Calculated properties

Q: What does rev-vdW-DF2 give for CdGe2I6 (P-3m1, no. 164)?
A: The calculated smallest direct gap is 2.004 eV.